Computed values

- surface decomposition of SiClI* to SiI* + Cl* on the Si termination of Mo5Si3(110): rev-vdW-DF2 (remark: not checked against measurements) reaction energy E_rxn, non-interacting separate adsorbates -0.37 eV
- BPSG dielectric containing three boron and two phosphorus atoms per 14 silicon atoms (represented by Si28B6P4O75), reaction Si-O + HBr → Si-Br + H-O of one molecule with one Si-O bond, at one 1.61 Å bond picked as typical, with the attacked Si bonded to 4 O, and the leaving O to 2 Si at an angle of 150° to the bond: r2SCAN on r2SCAN+rVV10 geometries (remark: the same calculation in r2SCAN+rVV10 missed its lab check on reaction energies; the glass is a bond-switching model) reaction energy relative to the gas-phase molecule and the pristine glass (negative = exothermic) 1.49 eV